UNi₆Ge₄ (space group P6̄m2)
functional: DFT (r2SCAN)
atomic volume: 13.6 Å³ per atom

Hf₃Te₄ (space group C2/m)
functional: r2SCAN+rVV10
atomic volume: 26.3 Å³ per atom